DFT results

VMo5 [Cmmm]; HSE; calculated band gap 0.00 eV
Nb4W2Si3Ge [Amm2]; GGA-PBEsol; calculated band gap 0.00 eV